Compound	Case	Theory	Remark	Result
a-InGaZnO4 cooled at a rate of 3 × 10¹² K/s	Zn atom (neighbours O at 1.89, 1.98, 2.05 and 2.13 Å; nearest metal In at 2.83 Å; 2.56 Å from the defect) at interstitial H (charge 0; as H on metal; nearest metals Zn at 1.8 Å, Ga at 2.2 Å, Zn at 2.4 Å, Zn at 2.6 Å and Ga at 2.7 Å)	HSE06 on r²SCAN geometries	a learned potential made the glass; the isotropic part lacks core polarization; this form is never the stable one in HSE06	Fermi contact term a_iso for ⁶⁷Zn -12.5 MHz; principal ⁶⁷Zn hyperfine coupling constant of smallest magnitude -12.1 MHz; intermediate-magnitude principal value of the ⁶⁷Zn hyperfine tensor -12.5 MHz; principal value of A(⁶⁷Zn) with the largest magnitude -12.8 MHz
H_i defect in amorphous In-Ga-Zn oxide, cation ratio In:Ga:Zn = 5:1:6	162-atom sample no. 3	HSE06	a learned potential made the glass; not checked against measurements; the RPA puts such levels lower in energy	E_CBM − ε(+1/-1) for the lowest-energy site at each q (hydride only at q = -1) -1.09 eV; defect level +1/-1 below EC (positive = below the CBM), with each charge state at its minimum-energy site -0.73 eV
the gas-phase reaction RuCp2 + Si(NH2)4 → Ru(NHSi(NH2)3)Cp + CpH	second reactant: a molecular model of an amino group; surface modeled: silicon nitride	r²SCAN-D4//ωB97X-D3(BJ)	not checked against measurements; the saddle lies below the separated products; another of the model's groups binds in the highest saddle, which may lie too low	enthalpy of the singlet transition state relative to the separated reactants at 298 K 166.7 kJ mol⁻¹
bare W(110)	reaction MoOCl4 → MoOCl3* + Cl* at a full inhibitor layer of 3-hexyne (bound by hexyne → C6H9* + ½ H2; 3.4 per nm²), 1.48 nm² cell	r²SCAN+rVV10	not checked against measurements; its electronic state is in doubt	apparent barrier (transition state vs. separated reactants) -0.52 eV